DFT results

formula, symmetry, system, functional, result
Al2B2N3As, Imm2, -, rev-vdW-DF2, volume 12.2 Å³ per atom
NiPtCo6, C2/m, uniaxially strained by -1.2% along [100], PBEsol+DMFT, calculated band gap 0.00 eV
Ti2GaN, P63/mmc, +0.8% uniaxial strain along [1-100], PET-MAD-S 1.6 (machine-learned potential), "energy relative to the unstrained cell 0.585 meV/atom; uniaxial stress, positive in tension 1.835 GPa"
Co4CuIn5, P4/mmm, -, PBEsol+DMFT, largest lasting moment of a d shell in the paramagnet 0.377 μB; largest instantaneous moment of a d shell 1.400 μB; mass enhancement of the quasiparticles 1.749
Pd6Sc3Lu2Y, Immm, -, HISS, density of states within about 0.4 eV of the Fermi level 0.474 states/eV per atom
VNiGe, I4/mmm, -, DFT-LDA, energy of formation -0.27 eV per atom
Zr2TiS2Se4, P3m1, at 0.5 GPa, r²SCAN+rVV10, elastic constant C33 46.23 GPa; elastic constant C44 13.55 GPa; Poisson's ratio (Hill average) 0.227
Ga7N5P2, I-4m2, "+2% strain along [001], no Poisson relaxation", r2SCAN meta-GGA, mean distance to the nearest neighbour 2.049 Å; shortest distance from P to its first shell of neighbours 2.277 Å; longest distance from P to its first shell of neighbours 2.277 Å
PtYb, Pm-3m, (111)-plane biaxial strain: -1.2%, WC, mean Fermi velocity 0.367 10⁵ m/s
Nb2SN, P6_3/mmc, -, PET-OMat-S (machine-learned potential), elastic constant C44 80.81 GPa; Poisson's ratio (Hill average) 0.372; longitudinal speed of sound in a polycrystal 5.611 km/s; transverse speed of sound in a polycrystal 2.537 km/s; elastic Debye temperature 352.2 K
ordered Hf0.75Zr0.25O2, Amm2, (001)-plane biaxial strain: +1%, HSE06 hybrid DFT, calculated band gap 5.91 eV
NbRbS3, Amm2, in the unit cell of KNbS3, GGA-PBEsol, mean distance to the nearest neighbour 2.484 Å; mean distance from the Rb site to its 11 nearest neighbours 3.401 Å